Computed values

Crystal & Symmetry & System & Method & Remark & Electron effective mass [m0] \\
\hline
chalcopyrite BeSiAs$_2$ & - & - & GLLB-SC & doubtful & 0.33 \\
TiSiO$_4$ & Pmma & - & PW91 & doubtful & 1.37 \\
ordered Ga$_{0.5}$Al$_{0.5}$Sb & Cm & - & GGA-PBE & - & 0.05 \\
LiBiS$_2$ & Amm2 & - & vdW-DF-C09 & - & 0.47 \\
h-BN & - & at p = 4.5 GPa & DFT-LDA & - & 0.38 \\
CsPbIBr$_2$ & P4/mmm & - & r²SCAN & - & 0.19 \\
TiSiC$_2$ & R3m & +0.8% [0001] uniaxial strain & GGA-PBE & - & 0.78 \\
Al2YLuO6 & P4/mmm, #123 & under 8 GPa pressure & WC & - & 0.44 \\
demicheleite-(Br) (BiSBr) & - & ε$_{biax}$ = -1% in the (010) plane & r2SCAN+D4 & - & 0.42 \\
ordered Ga$_{0.5}$Al$_{0.5}$As & P3m1 & - & GGA-PBE & - & 0.06 \\
BaSrHf2O6 & Pmm2 & - & GGA-PBEsol & - & 0.46 \\
Mg2CdSnO4 & Pm & at 4 GPa & PBEsol+D3 & doubtful: the cells may differ in a second way, such as a distortion that only some of them made, so their differences needn't come from the stated change & 0.68 \\